When a neutral B vacancy defect in NiCo8B2Si4 in I-42m (supercell size: 30 atoms) is calculated with hybrid DFT (HSE06), the DOS within ~0.4 eV of E_F is 0.411 states/eV per atom.
We ran DFT (PBEsol) on a (100) slab of Ag5Pt2 (approximately 9 Å thick, {310} in cubic notation, with gold replacing the outermost silver) and found that its mean NN distance is 2.723 Å, its thickness t measured between outermost atomic centres is 7.852 Å and its nearest-neighbour distance from a substitution site to the rest of the slab is 2.692 Å.
We ran WC on BiInMg in Pnma (remark: doubtful) and found that its DOS within ~0.4 eV of E_F is 0.216 states/eV per atom.
We ran SevenNet-l3i5 (machine-learned potential) on a neutral Mn vacancy defect in Cu5Pt2Mn in Pbam (32-atom simulation cell, with respect to the elemental phases) and found that its E_f is 0.94 eV.
When a neutral C interstitial in Sn2MoNb5 in P-4m2 (supercell size: 32 atoms) is calculated with DFT (r2SCAN), the DOS within ~0.4 eV of E_F is 0.773 states/eV per atom.
When a neutral Mg antisite on the Ag site in AgLa5Mg4 in P4/mmm (supercell size: 40 atoms) is calculated with hybrid DFT (HSE06), the DOS within ~0.4 eV of E_F is 0.866 states/eV per atom.
We ran DFT (r2SCAN) on Ag2LaMg in P6_3/mmc and found that its DOS within ~0.2 eV of E_F is 0.828 states/eV per atom.
We ran hybrid DFT (HSE06) on a neutral Au interstitial in Ba3Au4Al4 in I-42m (33-atom cell) and found that its DOS within ~0.4 eV of E_F is 0.455 states/eV per atom.
We ran TM on Ti6InGaSe in F-43m (remark: doubtful: the gap is so narrow that the bands may be inverted) and found that its m_h* (harmonic average over directions) is 0.667 m_e.
We ran HISS on a neutral Sc vacancy defect in InPt2Sc2 in P4/mbm (supercell size: 30 atoms) and found that its DOS within ~0.4 eV of E_F is 0.445 states/eV per atom.
When a Pd-on-Sn substitution in SnTi2 in P6_3/mmc (Pd doping level: 16.7%) is calculated with DFT (r2SCAN), the DOS within ~0.4 eV of E_F is 0.969 states/eV per atom.
When the (10-10) facet of ZnCaO2 in P3_121 (11.0 Å thin film) is calculated with EV93, the calculated minimum vertical band gap is 2.241 eV.